Computed values

Al interface diffusion at the Rh(111) ∥ β-Si₃N₄(0001) CSL interface, near-coincidence 25:3 cell, rotated through 30°, Si₃N₄ layer under 2% and 2% in-plane strain by DFT (PBEsol) (remark: the same calculation in r2SCAN missed its lab check; an idealized interface) => ΔE_seg (reference: most stable solute site in bulk Rh, negative = segregation favored) -0.39 eV
Sn diffusing along the Σ11 (113)[11̄0] STGB of fcc Rh by RPBE (remark: the same calculation in r2SCAN missed its lab check) => ΔE_seg (reference: most stable solute site in bulk Rh, negative = segregation favored) -0.27 eV
arsenic diffusion along the coincidence-site-lattice interface between rhodium (111) and titanium-terminated TiN(111), near-coincidence 16:13 cell, rotated through 13.9°, TiN layer under -0.4% and -0.4% in-plane strain by RPBE (remark: the same calculation in r2SCAN missed its lab check; an idealized interface) => ΔE_seg (reference: most stable solute site in bulk Rh, negative = segregation favored) -0.21 eV
Ti diffusion along the coincidence interface of Rh(111) with Ta-terminated WC-type TaN(0001), matched at 16:13 surface cells, rotated by 13.9°, TaN strained by 1.5% and 1.5% by DFT (PBEsol) (remark: the same calculation in r2SCAN missed its lab check; an idealized interface) => ΔE_seg (reference: most stable solute site in bulk Rh, negative = segregation favored) 0.13 eV
Mg diffusion along the coincidence interface of Rh(111) with Al-terminated α-Al₂O₃(0001), near-coincidence 3:1 cell, rotated through 30°, Al₂O₃ layer under -2.2% and -2.2% in-plane strain by DFT (PBEsol) (remark: the same calculation in r2SCAN missed its lab check; an idealized interface; the cell's two interfaces act on each other across the thin layer) => ΔE_seg (reference: most stable solute site in bulk Rh, negative = segregation favored) -0.51 eV